First-principles data

slab of Si(100)-(2×1) with each dimer atom capped by one H and 5.1 caps per nm² subsequently exchanged for Cl, recoil ejection of Cl from the surface, T = 0 K, cell area A = 1.18 nm², E_recoil = 5.07 eV, outward and ⊥ surface, outermost Cl bound to 1 surface Si, single trajectory | r2SCAN molecular dynamics | peak retarding force on the recoiling chlorine atom: 2.69 eV/Å | height gained by the chlorine atom at the force maximum: 0.60 Å | θ_exit (from the surface normal, as the Cl comes clear): 21 ° | kinetic energy of Cl parallel to the surface at the moment of escape: 0.06 eV | substrate kinetic energy as the chlorine atom escapes from the surface: 0.36 eV | largest slab-atom displacement at the moment the ejected Cl comes clear: 0.27 Å